Simulation summary

CO on Rh(111) in the presence of 4.0 nm⁻² of preadsorbed CO, 1.01 nm² cell | RPBE//rev-vdW-DF2 (remark: the same calculation in rev-vdW-DF2 missed its lab check on clean surfaces) | adsorption energy (negative if bound) -1.39 eV | change in adsorption energy from the clean surface (positive if weaker) 0.19 eV